First-principles data

Within r2SCAN + harmonic transition-state theory, a regular Si-O bond near the interface of nitrided SiO2 on Si0.75Ge0.25(110) strained to Si (0.0 Å into the amorphous SiO2 from interface 1, total charge 0, reaction: among the atoms of Si-O + H2, a step that breaks H-H and forms Si-H and O-H) (remark: one path at one site in one model; a more direct path may be much lower; only H's modes are counted; no tunnelling; not checked against measurements) is found to have a kf,H/kf,D at 125 °C of 2.1, a kf,H/kf,D at 400 °C of 2.0, a hydrogen/deuterium rate ratio of the back reaction at 125 °C of 3.9 and a hydrogen/deuterium rate ratio of the back reaction at 400 °C of 2.5.
a Si dangling bond (Si₂Ge back-bonds) near the interface of SiO2 with Si0.5Ge0.5(001) strained to the Si lattice (0.8 Å into the Si0.5Ge0.5 from interface 2, total charge 0, reaction: Si-H + NH3 → Si-NH2 + H2) was studied in r2SCAN + harmonic transition-state theory (remark: one path at one site in one model; may include a change elsewhere in the stack; only H's modes are counted; no tunnelling; not checked against measurements), where its kf,H/kf,D at 125 °C equals 6.0, its kf,H/kf,D at 400 °C equals 3.0, its hydrogen/deuterium rate ratio of the back reaction at 125 °C equals 2.8 and its hydrogen/deuterium rate ratio of the back reaction at 400 °C equals 2.3.